{"formula": "Gd2Pd2In", "sg": "P4/mbm, no. 127", "case": "(100) slab, 3.8 Å film", "xc": "GGA-PBEsol", "net magnetic moment μ [μ_B/atom]": 2.80}
{"formula": "Ba2CaSnSe4", "sg": "P2/m, no. 10", "case": "Ag_Sn, 1 in 4", "xc": "MACE-MPA-0 (machine-learned potential)", "substitution energy E_sub [eV]": 0.77}
{"formula": "Sr2CaAu", "sg": "Pnma", "case": "(110) surface, 9.4 Å film", "xc": "r2SCAN+D3(BJ)", "work function Φ [eV]": 2.64}
{"formula": "InNiGe", "sg": "F-43m, no. 216", "case": "Ge_In^×, 24-atom cell, from the pure elements", "xc": "DFT-LDA", "remark": "doubtful: it includes the strain energy of another functional's geometry", "E_form [eV]": -0.08}
{"formula": "Fe2Co5Ge", "sg": "Pbam, no. 55", "xc": "HSE", "mean density of states in a window of roughly ±0.4 eV centred on EF [states/eV per atom]": 0.329, "spin polarization around the Fermi energy [%]": -33.77, "highest spin moment of any atom [μB]": 3.296}
{"formula": "Y8P3Se4S", "sg": "R-3m, no. 166", "case": "Se_i^×, 32-atom cell", "xc": "MVS", "mean density of states in a window of roughly ±0.4 eV centred on EF [states/eV per atom]": 0.302}
{"formula": "K5AuCl4", "sg": "C2/m, no. 12", "case": "(100) slab, 12.9 Å film", "xc": "PET-OMat-S+D3(BJ) (machine-learned potential)", "surface formation energy [J/m2]": 0.42}
{"formula": "Ca3PBr3", "sg": "Pm-3m, no. 221", "xc": "r²SCAN", "calculated widest band gap in the vicinity of the Fermi level [eV]": 2.003, "calculated occupied-unoccupied gap [eV]": 2.003}